crystal	system	method	remark	nuclear quadrupole coupling constant C_Q of ¹⁷O [MHz]	electric-field-gradient (EFG) asymmetry η
reduced-density amorphous InGaZnO4 (ρ = 4.75 g cm⁻³)	O atom (bonded to 2 In, 1 Ga and 1 Zn; 2.34 Å from the defect) at an O vacancy (charge +2; the missing O was bonded to 1 In, 1 Ga and 1 Zn; nearest metals Zn at 1.7 Å, In at 2.3 Å, Ga at 2.3 Å, Ga at 3.3 Å and Zn at 3.5 Å)	r2SCAN	such values missed their lab check; a learned potential made the glass	-4.33	0.31